{"formula": "Al2ZnO4 spinel", "case": "-2.25% uniaxial strain along [111], other dimensions held", "xc": "mBEEF", "energy relative to the unstrained cell [meV/atom]": 6.277, "uniaxial stress, positive in tension [GPa]": -9.495}
{"formula": "ZrAl2O5", "sg": "Cmcm, no. 63", "case": "+1% biaxial strain in the (001) plane, other dimensions held", "xc": "r2SCAN meta-GGA", "energy relative to the unstrained cell [meV/atom]": 3.044, "mean in-plane stress, positive in tension [GPa]": 4.280}
{"formula": "Na4K3RbS4", "sg": "I4mm, no. 107", "case": "+1.8% shear strain between [100] and [001]", "xc": "r2SCAN meta-GGA", "energy relative to the unstrained cell [meV/atom]": 0.321, "shear stress [GPa]": 0.217}
{"formula": "Zn2MgO3", "sg": "I-4m2, no. 119", "case": "-2.25% biaxial strain in the (110) plane, other dimensions held", "xc": "r2SCAN meta-GGA", "energy relative to the unstrained cell [meV/atom]": 12.04, "mean in-plane stress, positive in tension [GPa]": -7.304}
{"formula": "ZnHg2Cd2Se5", "sg": "Cm, no. 8", "case": "+1.5% biaxial strain in the (001) plane, other dimensions held", "xc": "r2SCAN meta-GGA", "energy relative to the unstrained cell [meV/atom]": 4.376, "mean in-plane stress, positive in tension [GPa]": 1.632}
{"formula": "ScAl3N4", "sg": "R3m", "case": "-0.75% biaxial strain in the (0001) plane", "xc": "vdW-DF", "energy relative to the unstrained cell [meV/atom]": 1.622, "mean in-plane stress, positive in tension [GPa]": -2.977}
{"formula": "HgTe", "sg": "F-43m", "case": "+1.2% biaxial strain in the (001) plane", "xc": "SOGGA", "energy relative to the unstrained cell [meV/atom]": 1.062, "mean in-plane stress, positive in tension [GPa]": 0.434}
{"formula": "Pb3Sn2Se2Te3", "sg": "R3m, no. 160", "case": "-2.4% uniaxial strain along [1-100], other dimensions held", "xc": "DFT-LDA", "energy relative to the unstrained cell [meV/atom]": 5.275, "uniaxial stress, positive in tension [GPa]": -2.452}
{"formula": "Cd4HgSTe4", "sg": "R3m, no. 160", "case": "+1.6% biaxial strain in the (0001) plane, other dimensions held", "xc": "MACE-MPA-0 (machine-learned potential)", "energy relative to the unstrained cell [meV/atom]": 4.364, "mean in-plane stress, positive in tension [GPa]": 1.216}
{"formula": "VTl3O4", "sg": "Imm2, no. 44", "case": "+0.75% uniaxial strain along [100]", "xc": "DFT (PBEsol)", "energy relative to the unstrained cell [meV/atom]": 0.162, "uniaxial stress, positive in tension [GPa]": 0.362}
{"formula": "Al2GaInN4", "sg": "I-4, no. 82", "case": "-1.5% biaxial strain in the (001) plane", "xc": "DFT (PBEsol)", "energy relative to the unstrained cell [meV/atom]": 4.198, "mean in-plane stress, positive in tension [GPa]": -3.684}
{"formula": "Cu4TiAgPt4", "sg": "Pmmm, no. 47", "case": "-1.5% biaxial strain in the (100) plane", "xc": "CHGNet 0.3.0 (machine-learned potential)", "energy relative to the unstrained cell [meV/atom]": 3.390, "mean in-plane stress, positive in tension [GPa]": -2.356}
{"formula": "GaGeP", "sg": "P3m1, no. 156", "case": "+1.5% shear strain between [0001] and [11-20]", "xc": "r2SCAN meta-GGA", "energy relative to the unstrained cell [meV/atom]": 0.752, "shear stress [GPa]": 0.760}
{"formula": "Ag3SO4F", "sg": "P-43m, no. 215", "case": "-2% uniaxial strain along [110]", "xc": "r2SCAN meta-GGA", "energy relative to the unstrained cell [meV/atom]": 0.409, "uniaxial stress, positive in tension [GPa]": -0.479}
{"formula": "Ag2CO3", "sg": "P2_1/m, no. 11", "case": "+2.25% shear strain between [001] and [010]", "xc": "DFT (PBEsol)", "energy relative to the unstrained cell [meV/atom]": 0.473, "shear stress [GPa]": 0.542}
{"formula": "MoV2O8", "sg": "Cmm2, no. 35", "case": "+1% uniaxial strain along [100]", "xc": "MACE-MPA-0 (machine-learned potential)", "energy relative to the unstrained cell [meV/atom]": 0.814, "uniaxial stress, positive in tension [GPa]": 1.868}
{"formula": "AlGa2InP4", "sg": "P-42m, no. 111", "case": "+1% biaxial strain in the (001) plane, other dimensions held", "xc": "DFT (PBEsol)", "energy relative to the unstrained cell [meV/atom]": 2.060, "mean in-plane stress, positive in tension [GPa]": 1.712}
{"formula": "fluorite ThO2", "case": "-1.5% uniaxial strain along [111]", "xc": "r2SCAN meta-GGA", "energy relative to the unstrained cell [meV/atom]": 2.256, "uniaxial stress, positive in tension [GPa]": -3.165}
{"formula": "Ga7P3As3Sb", "sg": "R3m, no. 160", "case": "-1.2% uniaxial strain along [0001]", "xc": "MACE-MPA-0 (machine-learned potential)", "energy relative to the unstrained cell [meV/atom]": 1.212, "uniaxial stress, positive in tension [GPa]": -1.396}
{"formula": "TiSiC2", "sg": "P-4m2, no. 115", "case": "+1% uniaxial strain along [001]", "xc": "DFT (PBEsol)", "energy relative to the unstrained cell [meV/atom]": 0.747, "uniaxial stress, positive in tension [GPa]": 2.177}
{"formula": "Al2InN3", "sg": "P-3m1, no. 164", "case": "+1.6% uniaxial strain along [11-20], other dimensions held", "xc": "DFT (PBEsol)", "energy relative to the unstrained cell [meV/atom]": 3.231, "uniaxial stress, positive in tension [GPa]": 6.946}
{"formula": "Hf2S", "sg": "P6_3/mmc, no. 194", "case": "-1.2% biaxial strain in the (10-10) plane", "xc": "mBEEF", "energy relative to the unstrained cell [meV/atom]": 4.480, "mean in-plane stress, positive in tension [GPa]": -3.226}
{"formula": "Cs2P2SO5", "sg": "Imm2, no. 44", "case": "+1% biaxial strain in the (001) plane", "xc": "r2SCAN meta-GGA", "energy relative to the unstrained cell [meV/atom]": 0.470, "mean in-plane stress, positive in tension [GPa]": 0.319}
{"formula": "A15 V3Au", "sg": "Pm-3n", "case": "-2.4% biaxial strain in the (001) plane", "xc": "r2SCAN meta-GGA", "energy relative to the unstrained cell [meV/atom]": 23.12, "mean in-plane stress, positive in tension [GPa]": -11.36}